{"compound": "HfPdCu", "system": "(110)-oriented film, about 7 Å thick, with Mn for the outermost Cu", "method": "PBEsol", "⟨d_NN⟩ [Å]": 2.675, "thickness between the outermost atoms [Å]": 4.877, "minimum distance d_min from a substitution site to any atom in the rest of the slab [Å]": 2.710}